First-principles data

cleavage of the Ti–O bond by aqueous F⁻ in the Ti(OH)3-OTi(OH)3 cluster model of TiO2, microsolvated by 3 extra waters, 1 mol/L etchant, metal binds the entering ligand first
functional: ωB97M-V/SMD//B3LYP-D4
remark: this method missed its lab check; includes the metal's uptake of water; the metal may hold too few waters; forms with a further bridge, which can be much lower, were left out
ΔE_elec of the Ti–O bond-breaking transition state TS2 vs. separated reactants: -72.5 kJ/mol
E_el(product complex) − E_el(separated reactants): -93.1 kJ/mol